Computed values

non-crystalline InGaZnO4, O atom (bonded to 1 In, 1 Ga and 2 Zn; 3.93 Å from the defect) at an O vacancy holding one H (charge -1; as H on metal; the missing O was bonded to 3 In and 1 Zn; nearest metals In at 2.1 Å, Zn at 2.3 Å, In at 2.5 Å, In at 2.8 Å and Ga at 3.0 Å)
functional: LAK on r2SCAN geometries
remark: such values missed their lab check; a learned potential made the glass; it may ionize in a larger cell; metals trap two of the electrons, and in HSE06 such forms are almost never as stable as charge +1; includes a lasting rearrangement of the glass
oxygen-17 quadrupolar coupling C_Q: -2.20 MHz